Simulation summary

We ran revPBE on La2Zr2O7 pyrochlore (remark: doubtful) and found that its direction-averaged hole mass mh (harmonic mean) is 0.819 m_e.
When Cd substituting for Ga in InGaPSb in R3m (14.3% Cd) is calculated with PBEsol, the cell parameter a is 4.191 Å, the length of lattice vector c is 21.36 Å, the mean dopant–neighbour distance over the 4 closest atoms is 2.670 Å and the volumetric strain based on volume per atom is 0.068 %.
When ordered In0.5GaAl0.5O3 in Cm is calculated with r2SCAN, the atomic volume is 11.0 Å³/atom.
When C54 TiSi2 (100) (t_film = 4.8 Å) is calculated with PBEsol, the E_vac − EF is 3.96 eV. Experiment gives TiSi2 (Fddd) a work function of 3.95 eV.
When a 2D sheet of ordered Sn0.5Ge0.5S2 in P2/m (layer number N = 1) is calculated with HSE06@PBE, the ionization potential is 7.06 eV.
When L12 Co3Pt (111) (t_film = 6.2 Å) is calculated with r2SCAN (remark: doubtful: it includes the strain energy of another functional's geometry), the surface energy γ is 1.98 J/m^2.
When the O_N defect in HfWN2 in P-6m2 (1/18 substitution) is calculated with PBE, the electronic density of states near the Fermi level (within about 0.4 eV) is 0.242 states/eV per atom.
When the V_In^× defect (site 2 of 3) in ordered In0.75Ga0.25P in R3m (supercell size: 32 atoms) is calculated with PBEsol (remark: doubtful: the moment doesn't fit the electron count, so bands are partly filled on this k-mesh), the total magnetization of the cell is 0.840 μ_B and the maximum local spin moment is 0.222 μ_B.